At the r2SCAN level, a neutral Cs-site vacancy (VCs) (6-fold site) in Cs$_2$AgCuO$_4$ (cesium silver copper oxide) (Amm2) (32-atom cell) shows an average outward breathing displacement of the defect's nearest neighbours of 0.100 Å and a maximum change in position of a host atom of 0.278 Å. According to r2SCAN, a neutral Ca-on-La antisite (CaLa) in CaLa$_2$InO (calcium lanthanum indium oxide) (P4/mmm) (30-atom cell) has an average outward breathing displacement of the defect's nearest neighbours of -0.097 Å and a maximum change in position of a host atom of 0.097 Å. According to r2SCAN, a neutral O-site vacancy (VO) (4-fold site) in In$_6$ReO$_{12}$ (indium rhenium oxide) (R$\bar{3}$) (38-atom cell) has an average outward breathing displacement of the defect's nearest neighbours of 0.027 Å and a maximum change in position of a host atom of 0.409 Å. At the r2SCAN level, a neutral Ge vacancy in LaNiAl4Ge2 (R-3m) (32-atom cell) shows an average outward breathing displacement of the defect's nearest neighbours of 0.001 Å and a maximum change in position of a host atom of 0.069 Å. According to r2SCAN, a neutral F-site vacancy (VF) (site 3 of 4) in BaBr$_2$F$_8$ (I$\bar{4}$) (44-atom cell) has an average outward breathing displacement of the defect's nearest neighbours of 0.033 Å and a maximum change in position of a host atom of 0.622 Å. At the PBEsol level, a neutral S-site vacancy (VS) in In$_2$S (indium sulfide) (R$\bar{3}$m) (24-atom cell) shows an average outward breathing displacement of the defect's nearest neighbours of -0.329 Å and a maximum change in position of a host atom of 0.408 Å. At the r2SCAN level, a neutral K-site vacancy (VK) (9-fold site) in KAs (potassium arsenide) (P2$_1$2$_1$2$_1$) (32-atom cell) shows an average outward breathing displacement of the defect's nearest neighbours of -0.059 Å and a maximum change in position of a host atom of 0.454 Å. According to r2SCAN, a neutral Cs vacancy (site 2 of 2) in Cs3KCl4 (Cmmm) (32-atom cell) has an average outward breathing displacement of the defect's nearest neighbours of 0.105 Å and a maximum change in position of a host atom of 0.128 Å. At the HSE06 level, a neutral O vacancy (4-fold site) in BaZnS2O8 (P-3) (36-atom cell) shows an average outward breathing displacement of the defect's nearest neighbours of -0.200 Å and a maximum change in position of a host atom of 0.200 Å. According to r2SCAN+D3(BJ), a neutral Sb vacancy (site 1 of 2) in BiSb2GaTe6 (P1) (30-atom cell) has an average outward breathing displacement of the defect's nearest neighbours of -0.215 Å and a maximum change in position of a host atom of 0.980 Å. At the r2SCAN level, a neutral Y-site vacancy (VY) (12-fold site) in Y-Ru-Zn compound Y$_3$Ru$_3$Zn$_8$ (C2/m) (28-atom cell) shows an average outward breathing displacement of the defect's nearest neighbours of -0.102 Å and a maximum change in position of a host atom of 0.302 Å. At the r2SCAN level, a neutral Sn-site vacancy (VSn) (next to 12 Pd) in Pd-Au-Sn compound Pd$_7$Au$_6$Sn$_3$ (P4/mmm) (32-atom cell) shows an average outward breathing displacement of the defect's nearest neighbours of -0.030 Å and a maximum change in position of a host atom of 0.151 Å. According to r2SCAN, a neutral Ta-on-Li antisite in Li3BaTa4O12 (Im-3) (40-atom cell) has an average outward breathing displacement of the defect's nearest neighbours of -0.206 Å and a maximum change in position of a host atom of 0.208 Å. According to r2SCAN, a neutral Ga-on-Al antisite (GaAl) in Ga$_2$AlAs$_3$ (gallium aluminum arsenide) (P2$_1$) (72-atom cell) has an average outward breathing displacement of the defect's nearest neighbours of 0.000 Å and a maximum change in position of a host atom of 0.003 Å. According to r2SCAN, a neutral Si-on-Cu antisite (SiCu) in Rh$_2$CuSi (rhodium copper silicide) (P4/mmm) (32-atom cell) has an average outward breathing displacement of the defect's nearest neighbours of -0.021 Å and a maximum change in position of a host atom of 0.139 Å. At the r2SCAN level, a neutral Ni-on-La antisite (NiLa) in La$_2$NiTiO$_6$ (lanthanum nickel titanium oxide) (R$\bar{3}$) (30-atom cell) (remark: not the ground state) shows an average outward breathing displacement of the defect's nearest neighbours of -0.266 Å and a maximum change in position of a host atom of 0.271 Å. At the r2SCAN level, a neutral Ag-site vacancy (VAg) (next to 8 Ag, 1 Mg and 3 Y) in Mg-Y-Ag compound MgYAg$_6$ (C2/m) (32-atom cell) shows an average outward breathing displacement of the defect's nearest neighbours of -0.013 Å and a maximum change in position of a host atom of 0.217 Å. At the r2SCAN level, a neutral Ca-on-Sn antisite (CaSn) (site 3 of 3) in Ca-Ir-Sn compound Ca$_2$IrSn$_8$ (P4/mmm) (33-atom cell) shows an average outward breathing displacement of the defect's nearest neighbours of 0.063 Å and a maximum change in position of a host atom of 0.207 Å. At the r2SCAN level, a neutral Ga-site vacancy (VGa) (site 5 of 6) in Ga$_6$P$_5$Sb (P3m1) (48-atom cell) shows an average outward breathing displacement of the defect's nearest neighbours of -0.087 Å and a maximum change in position of a host atom of 0.229 Å. At the r2SCAN level, a neutral O vacancy (6-fold site) in Ca6InO8 (Fm-3m) (30-atom cell) shows an average outward breathing displacement of the defect's nearest neighbours of 0.149 Å and a maximum change in position of a host atom of 0.176 Å. According to r2SCAN, a neutral Nb-on-Ge antisite (NbGe) in ZrNbCGe (P$\bar{3}$m1) (32-atom cell) has an average outward breathing displacement of the defect's nearest neighbours of 0.036 Å and a maximum change in position of a host atom of 0.060 Å. At the r2SCAN level, a neutral In-site vacancy (VIn) in zinc-blende InAs (32-atom cell) shows an average outward breathing displacement of the defect's nearest neighbours of -0.217 Å and a maximum change in position of a host atom of 0.217 Å. At the r2SCAN level, a neutral Sb-site vacancy (VSb) (site 2 of 2) in In$_7$P$_2$As$_2$Sb$_3$ (I$\bar{4}$m2) (28-atom cell) shows an average outward breathing displacement of the defect's nearest neighbours of -0.251 Å and a maximum change in position of a host atom of 0.780 Å. According to HSE06, a neutral P-on-Ga antisite (site 3 of 4) in Ga4Al3P4As3 (Cm) (42-atom cell) has an average outward breathing displacement of the defect's nearest neighbours of 0.048 Å and a maximum change in position of a host atom of 0.224 Å.